Computed values

formula & symmetry & theory & result \\
\hline
monoclinic InScY$_{2}$Na$_{4}$S$_{8}$ & C2/m, #12 & MACE-MPA-0 (machine-learned potential) & modulus of rigidity (Hill average) 25.99 GPa; VRH-averaged elastic modulus E 65.10 GPa; Hill-averaged Poisson ratio 0.252; polycrystalline longitudinal sound velocity 4.944 km/s; isotropic aggregate V$_{S}$ 2.845 km/s; Debye temperature from elastic wave velocities 334.8 K \\
monoclinic PdRu$_{2}$CoGe$_{4}$ & Pm, #6 & PET-OMat-S (machine-learned potential) & modulus of rigidity (Hill average) 70.50 GPa; VRH-averaged elastic modulus E 184.0 GPa; Hill-averaged Poisson ratio 0.305; polycrystalline longitudinal sound velocity 5.241 km/s; isotropic aggregate V$_{S}$ 2.778 km/s; Debye temperature from elastic wave velocities 375.2 K \\
trigonal In$_{2}$SrBaSb$_{2}$ & P$\bar{3}$m1, #164 & PET-MAD-S 1.6 (machine-learned potential) & modulus of rigidity (Hill average) 16.65 GPa; VRH-averaged elastic modulus E 43.44 GPa; elastic stiffness c11 66.23 GPa; elastic stiffness c12 23.85 GPa; elastic stiffness c13 28.33 GPa; elastic stiffness c33 44.14 GPa \\
orthorhombic PdLa & Pnma, #62 & PET-OMat-S (machine-learned potential) & modulus of rigidity (Hill average) 15.79 GPa; VRH-averaged elastic modulus E 43.89 GPa; Hill-averaged Poisson ratio 0.389; polycrystalline longitudinal sound velocity 3.318 km/s; isotropic aggregate V$_{S}$ 1.412 km/s; Debye temperature from elastic wave velocities 161.0 K \\